DFT results

CuGa$_2$AsTe$_2$ [I-4m2] by r2SCAN+rVV10 → volumetric mass density 5.82 g/cm^3, energy relative to the most stable decomposition products 17 meV per atom, cohesion energy 3.39 eV atom⁻¹
NaCl-type RbBr by r²SCAN → rigidity modulus 7 GPa, tensile modulus 18 GPa [measured: shear modulus = 6.5 GPa (polycrystal, 298 K), Young's modulus = 17 GPa (polycrystal, 298 K)]
CuCd$_2$GaTe$_4$ [I-4], temperature: 300, bands: hse06, carriers: holes, doping: 19 by perturbation theory (r2SCAN) → high-frequency dielectric constant used as input to AMSET 9.4
SrYScO$_4$ [Pnma] by r2SCAN+rVV10 → E$_f$ -3.7 eV atom⁻¹
RaGeO$_3$ [R-3m] by r²SCAN → B$_0$ 122 GPa
Ba$_2$SrY$_2$Cu$_2$PtO$_{10}$ [C2/m] by r2SCAN+U → volumetric mass density 6.73 g/cm^3, energy relative to the most stable decomposition products -7 meV per atom
(131)-oriented SrMg$_4$Ga$_2$ surface [Cmmm] by r²SCAN → surface energy 0.8 J m⁻²
(10-11)-oriented WAl$_5$ surface [P6$_3$22] by r²SCAN → vacuum work function 4.3 eV
MoSi2-type Ti2Zn [I4/mmm] by GGA-PBEsol → phonon-limited resistivity along the most conductive direction at room temperature 45.01 μΩ-cm, maximum-to-minimum directional resistivity ratio 1.09, ρ$_{ph}$(77 K) from Ziman's resistivity formula 6.62 μΩ-cm, temperature coefficient of the phonon-limited resistivity at room temperature 0.371 % per K, τ$_{Drude}$(300 K) 6.6 fs, Drude plasma frequency ω$_p$ from PBEsol 4.01 eV
(113)-oriented Ni$_8$Ir$_3$ surface [C2/m] by r²SCAN → vacuum work function 5.1 eV
Al$_2$GeTe [P-4m2] by HSEsol → theoretical E$_{gap}$ 0.9 eV
body-centered cubic V by r2SCAN+rVV10 → net magnetic moment μ 0.0 μB/atom